At the r²SCAN+rVV10 level, free-standing h-BN monolayer with one B vacancy and one W adatom, at 2% biaxial tensile strain (remark: not checked against measurements; assumes that the spin changes freely; leaving the opening costs more) shows a barrier to pass through the sheet from where it lands of 1.13 eV. According to RPBE on r²SCAN+rVV10 geometries, 1H-MoS2 monolayer, free-standing, with two side-by-side S vacancies in the upper S plane and one W atom (remark: not checked against measurements; from below, a trap on the path costs more to leave; assumes that the spin changes freely; leaving the opening costs more) has a barrier to pass through the sheet from where it lands (from above) of 2.89 eV and a barrier to pass through the sheet from where it lands (from below) of 0.02 eV. According to RPBE on rev-vdW-DF2 geometries, single Mn atom on free-standing ML 1H-TaS2 with one empty S column (remark: not checked against measurements; assumes that the spin changes freely) has a barrier to pass through the sheet from where it lands of 2.14 eV. According to HSE06+rVV10 on r²SCAN+rVV10 geometries, single Al atom on S-deficient freestanding monolayer 1T-PtS2, one S atom removed from the top surface (remark: not checked against measurements; may not be converged; assumes that the spin changes freely) has a barrier to pass through the sheet from where it lands (from above) of 2.46 eV and a barrier to pass through the sheet from where it lands (from below) of 0.59 eV.